When one adsorbed Pd atom on an Rh(100) substrate is calculated with PBEsol (remark: the same calculation in r2SCAN+rVV10 missed its lab check on metal adatoms), the E_ads (vs. isolated atom, negative = bound) is -4.247 eV. When a single Y adatom on Ir(100) is calculated with r2SCAN+rVV10 (remark: this method missed its lab check on metal adatoms), the E_ads (vs. isolated atom, negative = bound) is -7.852 eV. When a single W adatom on Au-substituted Mo(110) (Au in 1/4 of the top layer) is calculated with r2SCAN+rVV10 (remark: this method missed its lab check on metal adatoms; the adatom is metastable, as it's lower once it enters or rearranges the surface; the added element's arrangement is assumed), the E_ads (vs. isolated atom, negative = bound) is -6.476 eV. When the W monomer on a monolayer of Pd strained pseudomorphically to Cu(100) is calculated with r2SCAN+rVV10 (remark: this method missed its lab check on metal adatoms; a lower site may have been missed; the adatom is metastable, as it's lower once it enters or rearranges the surface; the adatom is partly embedded, or the surface buckles under it; the added element's arrangement is assumed), the E_ads (vs. isolated atom, negative = bound) is -5.002 eV. When an isolated Ru adatom on Au(111) under 3% biaxial compressive strain is calculated with RPBE (remark: the same calculation in r2SCAN+rVV10 missed its lab check on metal adatoms), the E_ads (vs. isolated atom, negative = bound) is -2.565 eV. We ran r2SCAN+rVV10 on an isolated Mo adatom on 2 ML of pseudomorphic Ru on Pt(111) (remark: this method missed its lab check on metal adatoms; the program warned about an electronic state; the added element's arrangement is assumed) and found that its E_ads (vs. isolated atom, negative = bound) is -4.900 eV. We ran PBEsol on isolated Ge_ad on H:Si(100)-(2×1) (one Si–H bond per dimer atom) (remark: not checked against measurements) and found that its E_ads (vs. isolated atom, negative = bound) is -2.709 eV. When Co adatom on Co(1 ML)/Ru(0001), pseudomorphic is calculated with RPBE (remark: the same calculation in r2SCAN+rVV10 missed its lab check on metal adatoms; it's partly embedded in the top layer; the added element's arrangement is assumed), the E_ads (vs. isolated atom, negative = bound) is -3.569 eV.